Calculated properties

DFT-PBEsol run on CrRh2Te4 [C2/m, monoclinic] finished: current weighted mean free path at 300 K = 3.7 nm, size of the currents spin polarisation = 0.0 %
DFT-r2SCAN run on MgZnSi2P4 [I-4] finished: thermal expansion at 300 K (a) = 7.1 ppm/K, thermal expansion at 300 K (b) = 7.1 ppm/K, thermal expansion at 300 K (c) = 0.3 ppm/K
PBEsol on HSE06 bands run on rutile magnesium fluoride, mobile electrons finished: highest phonon energy = 77 meV
r²SCAN and r²SCAN+rVV10 run on AlGaSe3 [Cc, monoclinic] (remark: signs depend on the cell's orientation) finished: Pockels coefficient (r33) = 7.75 pm/V, Pockels coefficient (r11) = -3.35 pm/V, Pockels coefficient (r23) = -2.80 pm/V, Pockels coefficient (r21) = 2.70 pm/V, Pockels coefficient (r62) = 2.66 pm/V, Pockels coefficient (r42) = -2.23 pm/V
HSE06+SOC run on In2GeSe [I-42d], holes finished: highest power factor over relaxation time (300 K) = 15 ×10¹⁰ W/(m K² s), highest power factor over relaxation time (600 K) = 41 ×10¹⁰ W/(m K² s), highest power factor over relaxation time (900 K) = 63 ×10¹⁰ W/(m K² s)
r²SCAN+U run on α-CrO4Sr2 (remark: without LO-TO splitting) finished: highest zone-center phonon = 555 cm⁻¹
r²SCAN+SOC run on PRhSe [P213, cubic] (remark: The undoped crystal's own electrons and holes change the coefficient by 10 μV/K or more up to 10¹⁸ per cm³ at 900 K, and the second set's often at heavier doping and lower temperature too. Those values hang on the gap, and on giving electrons and holes the same relaxation time. r2SCAN usually makes a gap too narrow. HSE06 gives these bands a gap of 1.79 eV) finished: undoped conductivity over relaxation time (900 K) = 0.011 ×10¹⁸ per Ω m s
r²SCAN+U and HSE06 run on FeNa4O3 [Cc, monoclinic] finished: strongest infrared line = 536 cm-1, strongest infrared line's intensity = 477 km/mol, total infrared intensity = 2454 km/mol, highest polar longitudinal frequency = 647 cm-1
r²SCAN+rVV10 run on ErISe [Pmmn, orthorhombic] finished: rms displacement at 298 K (Er, a) = 0.096 Å, rms displacement at 298 K (Er, b) = 0.089 Å, rms displacement at 298 K (Er, c) = 0.133 Å, rms displacement at 298 K (Se, a) = 0.105 Å, rms displacement at 298 K (Se, b) = 0.079 Å, rms displacement at 298 K (Se, c) = 0.133 Å
r²SCAN+U run on BMnO3 [C2/c, monoclinic], evaluated at temperature T = 600 K finished: median free path (heat carriers) = 8.9 nm, median speed (heat carriers) = 4.0 km/s, median lifetime (heat carriers) = 2.2 ps
r²SCAN+SOC run on Ag2AlGaTe4 [I-4, tetragonal], mobile electrons finished: highest power factor over relaxation time (300 K) = 4.3 ×10¹⁰ W/(m K² s), highest power factor over relaxation time (600 K) = 14 ×10¹⁰ W/(m K² s), highest power factor over relaxation time (900 K) = 25 ×10¹⁰ W/(m K² s)
DFT-r2SCAN run on GeSi [P-6m2, hexagonal] finished: largest longitudinal e = 0.06 C/m², largest longitudinal d = 0.5 pC/N, largest shear d = 0.9 pC/N, size of hydrostatic d = 0.0 pC/N, largest longitudinal g = 4.2 mV m/N, largest thickness coupling k2 = 0.0 %